Simulation summary

HSE run on AlN, Be-Li pair (Be_Al–Li_Al), lowest formation energy configuration for each q (remark: the spin is unsure; not checked against measurements) finished: lowest principal value of the elastic dipole (positive if it expands the crystal) (charge 0) = -1.2 eV, middle principal value of the elastic dipole (positive if it expands the crystal) (charge 0) = 0.5 eV, highest principal value of the elastic dipole (positive if it expands the crystal) (charge 0) = 1.7 eV
HSE run on Ga on Si's site near the interface of SiO2 on the polar faces of Al0.25Ga0.75N, 1.8 Å into the amorphous SiO2 from interface 1, the metal face, (0001), of Al0.25Ga0.75N against SiO2, at a site bonded to 4 O, Fermi level at the VBM of Al0.25Ga0.75N, against α-Ga and Si (remark: one site in one model; a hybrid's energy for a metal is a doubtful reference; not checked against measurements) finished: formation energy (charge +1) = 4.46 eV, formation energy (charge 0) = 5.20 eV, formation energy (charge -1) = 6.18 eV
HSE run on α-quartz SiO2, C-Cu pair (C_O–Cu_i), net spin moment: 1 μB for charge -2, 0 μB for charge -3, metastable defect configuration for charge -2 (remark: one charge is never the lowest (negative U); an unsure charge correction) finished: transition level above valence band (-2/-3) = 5.77 eV, transition level below conduction band (-2/-3) = 2.06 eV
r²SCAN run on alpha-Al2O3 [R-3c], C on O's site next to Si on Al's site, charge +1, C1 symmetry, local vibrational mode: the only one, shared by the defect's C and Si (remark: its lab check passed, but had no case like this) finished: isotope shift of the harmonic wavenumber (³⁰Si in place of ²⁸Si at the defect's Si) = -6.5 cm-1, isotope shift of the harmonic wavenumber (¹³C in place of ¹²C at the defect's C) = -24.4 cm-1
ωB97M-V/C-PCM//B3LYP-D4 run on aqueous-phase hydrolysis of the Si-Ge linkage by water in the Si(OH)2F-GeH3 cluster representing SiGe, 3 additional explicit water molecules, pure water, associative mechanism (remark: this method missed its lab check) finished: Gibbs energy of the reactant complex relative to the separated reactants (25 °C) = 9.4 kJ/mol, Gibbs energy of the first transition state relative to the separated reactants (Si-O forms and 2 H transfers, 25 °C) = 73.2 kJ/mol, Gibbs energy of the first intermediate relative to the separated reactants (adduct, 25 °C) = 53.6 kJ/mol, Gibbs energy of the second transition state relative to the separated reactants (Si-Ge breaks, 25 °C) = 78.7 kJ/mol, Gibbs energy of the second intermediate relative to the separated reactants (with the bond broken and a new group on the center, 25 °C) = 48.8 kJ/mol, Gibbs energy of the third transition state relative to the separated reactants (H transfer, 25 °C) = 54.4 kJ/mol
HSE run on GaN, Ca-Fe pair (Ca_Ga–Fe_Ga), charge 0, spin 2, about Cs symmetry, nucleus: Ga with 4 N at 1.94 to 1.98 Å, 3.17 Å from the atom with the most spin (remark: the isotropic part lacks core polarization) finished: principal ⁶⁹Ga hyperfine value (smallest in size) = 7.92 MHz, principal ⁶⁹Ga hyperfine value (middle in size) = 8.68 MHz, principal ⁶⁹Ga hyperfine value (largest in size) = 11.9 MHz
r2SCAN on HSE06 geometries run on monoclinic ZrO2 [P21/c], C-Ti pair (C_O–Ti_Zr), q = +1, S = 1/2, 3-fold coordinated O site with a mean Zr–O distance of 2.09 Å, approximate C1 symmetry (remark: this charge is never the stable one) finished: net spin on all the C atoms = 0.58 electrons, net spin on all the O atoms = 0.25 electrons, net spin on all the Ti atoms = 0.10 electrons, net spin on all the Zr atoms = 0.07 electrons
ωB97X-D3(BJ) run on transition state for the gas-phase ligand-exchange reaction ReF6 + SiH2Cl2 → ReHF5 + SiHCl2F, doublet PES finished: magnitude of the imaginary frequency = 118 cm-1, Re-Si distance (additional bond between the two reactants) = 3.07 Å, Re-Si Mayer bond order (additional bond between the two reactants) = 0.17, total Hirshfeld charge on the first reactant's atoms = -0.13 e, net spin population on the first reactant's atoms = 1.00
r2SCAN ΔSCF on r2SCAN+rVV10 geometries run on hydroxylated wurtzite ZnO(0001), with 5.6 bridging OH per nm², surface O atom (bonded to Zn, and to C of the adsorbate; accepting an H bond from O; 0.7 Å above the adsorbate-free surface's top heavy atom) beside reacted HCOOH (split into OH (on Zn) and CHO (on O and Zn)), coverage 0.92 per nm² (remark: the slab has an unscreened polarization field; other products may be lower) finished: final-state (screening) part of the O 1s shift (relative to the substrate's own line) = 1.26 eV
r2SCAN with a full core hole run on amorphous multicomponent oxide with In, Ga and Zn cations in a mole ratio of 1:1:2, O atom (neighbours In at 2.05 Å (which has 6 O), In at 2.08 Å (6 O), In at 2.15 Å (6 O), Zn at 2.49 Å (5 O)), no defects, quench #5, broadening = 1 eV, energy calibrated to expt. ZnO peak (remark: such values missed their lab check; a learned potential made the glass) finished: onset of the O K-edge absorption (where the cross-section reaches 0.25 Mb) = 531.61 eV, centroid of the O K-edge absorption (over 528 to 548 eV) = 538.16 eV, peak energy of the O K-edge absorption (1st of 2 peaks) = 533.6 eV, peak energy of the O K-edge absorption (2nd of 2 peaks) = 537.6 eV
HSE06 on r2SCAN geometries run on amorphous multicomponent oxide with In, Ga and Zn cations in a mole ratio of 3:1:1, H atom (neighbours Ga at 1.58 Å (which has 3 O), In at 2.23 Å (4 O); nearest O at 2.29 and 2.47 Å) at an O vacancy with one H 3.0 Å away (charge 0; as H on metal; the missing O was bonded to 2 In, 1 Ga and 1 Zn; the metals nearest to the vacant site are In at 2.0 Å, In at 2.1 Å, In at 2.5 Å, Zn at 2.6 Å and Ga at 3.2 Å) (remark: a learned potential made the glass; this form is never the stable one in HSE06) finished: net s spin on the atom (in its PAW sphere) = 0.011 electrons
DD-PBE0 on HSE06 geometries run on zinc-blende SiGe, Co atom occupying a Si lattice site, an ordered alloy, charge 0, spin 1/2, about C3v symmetry, nucleus: Ge with 3 Si at 2.39 to 2.41 Å and 1 Co at 2.40 Å, 2.4 Å from the atom with the most spin, mean of 3 alike (remark: may be spin-contaminated; the isotropic part lacks core polarization) finished: isotropic ⁷³Ge hyperfine coupling a = 11.7 MHz, axial ⁷³Ge hyperfine coupling b (A∥ = a + 2b) = 4.82 MHz